Calculated properties

| Crystal | System | Functional | Remark | net Bader charge of the palladium atom in the ground state [e] | Pd Bader charge (core-hole state, incl. hole charge) [e] |
|---|---|---|---|---|---|
| bare (111)-oriented palladium surface | surface Pd atom (bonded to 9 Pd, and to N of the adsorbate; 0.1 Å above the adsorbate-free surface's top heavy atom; one of 4 alike) beside the adsorbed product of the step N2H4 → NH2* + NH2* (N2H4 dissociates at its N-N bond), coverage 0.95 per nm² | r2SCAN on r2SCAN+rVV10 geometries | the product may have lower forms | 0.14 | 0.28 |